First-principles data

Formula; Symmetry; Functional; Heat of formation [eV per atom]
Sr2In2Bi2P; C2/m, no. 12; r2SCAN+rVV10; -0.68
AgSn5; Cmmm, no. 65; r2SCAN meta-GGA; 0.23
MoCrFe; Imma, no. 74; r2SCAN meta-GGA; 0.24
YBiO2S; P21/m, no. 11; r2SCAN meta-GGA; -2.26
CrPd5S; P4/mmm, no. 123; r2SCAN meta-GGA; -0.20
PdNb3S6; P6322, no. 182; r2SCAN meta-GGA; -1.14
SrCaMnTe3; Cmcm; r2SCAN+rVV10; -1.47
Eu3CdO; Pm-3m, no. 221; r2SCAN+rVV10; -1.41
Mg2PdZn5; I4/mmm, no. 139; r2SCAN meta-GGA; -0.20
CaCd2Cl6; R3, no. 146; r2SCAN+rVV10; -1.85
(C6H10N2)Br2; P-1; r2SCAN+rVV10; -0.25
LiPbWF8; I-4, no. 82; r2SCAN+U; -2.80
Hf2ZrTiN; P4/mmm, no. 123; r2SCAN meta-GGA; -0.78
CaAu6Al3; P1, no. 1; r2SCAN meta-GGA; -0.46
Fe3Pt6Cu; P21/m, no. 11; r2SCAN meta-GGA; -0.28
Sc3Rh2Pd; P4/mmm, no. 123; r2SCAN meta-GGA; -1.01